First-principles data

When Cr solute substituting for Cu at the edge dislocation with Burgers vector 1/2⟨110⟩ in copper (space group #225) (Burgers vector 1/2⟨110⟩, line along ⟨112⟩, glide plane (111), one defect per 8.7 Å of line) is calculated with r2SCAN on PBEsol geometries (remark: this method missed its lab check), the binding energy to the dislocation (positive if they attract) is 0.19 eV. We ran HSE06 on r2SCAN geometries on cobalt interstitial at the Lomer edge dislocation in silicon (space group #227) (Burgers vector 1/2⟨110⟩, line along ⟨110⟩, glide plane (001), core structure: 5/7 ring, one defect per 15.4 Å of line) (remark: the same calculation in r2SCAN missed its lab check; the crystal between the cell's cores is strongly sheared) and found that its binding energy to the dislocation (positive if they attract, Fermi level 0.23 eV above the valence band) is 0.21 eV and its binding energy to the dislocation (positive if they attract, Fermi level 0.93 eV above the valence band) is 0.31 eV. We ran GGA-PBEsol on the Mo vacancy at the 1/2⟨111⟩ 71° mixed dislocation in Mo (space group Im-3m) (Burgers vector 1/2⟨111⟩, line along ⟨111⟩, glide plane (110), one defect per 8.1 Å of line) (remark: the same calculation in r2SCAN missed its lab check in other metals) and found that its binding energy to the dislocation (positive if they attract) is 2.00 eV. We ran dielectric-dependent r2SCAN hybrid on r2SCAN geometries on the As vacancy at the Ga-core 90° Shockley partial in gallium arsenide (space group #216) (Burgers vector 1/6⟨112⟩, line along ⟨110⟩, glide plane (111), core structure: glide set, with the double-period reconstruction, one defect per 16.0 Å of line) (remark: the same calculation in r2SCAN missed its lab check in Si; includes the potential of a charged line, which depends on the cell) and found that its binding energy to the dislocation (positive if they attract, charge +1) is 1.68 eV. We ran HSE06 on r2SCAN geometries on Cu substituting for Si at the C-core basal-plane 30° Shockley partial in silicon carbide (space group #186) (4H polytype, Burgers vector 1/3⟨1-100⟩, line along ⟨11-20⟩, glide plane (0001), core structure: glide set, with its core atoms paired along the line, one defect per 12.3 Å of line) (remark: the same calculation in r2SCAN missed its lab check in Si) and found that its binding energy to the dislocation (positive if they attract, charge -1) is 1.84 eV and its binding energy to the dislocation (positive if they attract, charge 0) is 1.73 eV. When manganese on the gallium sublattice at a threading edge dislocation with b = 1/3⟨11-20⟩ in gallium nitride (space group #186) (Burgers vector 1/3⟨11-20⟩, line along [0001], glide plane (1-100), core structure: 5/7 ring, one defect per 10.4 Å of line) is calculated with HSE06 on r2SCAN geometries (remark: the same calculation in r2SCAN missed its lab check in Si), the binding energy to the dislocation (positive if they attract, Fermi level 51% of the way up the gap, charge +1 at the core and -1 in the bulk) is 1.15 eV, the binding energy to the dislocation (positive if they attract, charge +1) is 1.96 eV and the binding energy to the dislocation (positive if they attract, charge -1) is 0.94 eV. We ran r²SCAN on Bi_Ge at the 30° Shockley partial in germanium (space group #227) (Burgers vector 1/6⟨112⟩, line along ⟨110⟩, glide plane (111), core structure: glide set, with its core atoms paired along the line, one defect per 16.1 Å of line) (remark: this method missed its lab check in Si) and found that its binding energy to the dislocation (positive if they attract, Fermi level 0.09 eV above the valence band) is 0.29 eV and its binding energy to the dislocation (positive if they attract, Fermi level 0.23 eV above the valence band) is 0.32 eV. When Nb on Ir's site at the 1/2⟨110⟩ 60° dislocation in Ir (space group Fm-3m) (Burgers vector 1/2⟨110⟩, line along ⟨110⟩, glide plane (111), one defect per 8.1 Å of line) is calculated with RPBE on PBEsol geometries (remark: the same calculation in r2SCAN missed its lab check in other metals), the binding energy to the dislocation (positive if they attract) is 0.53 eV.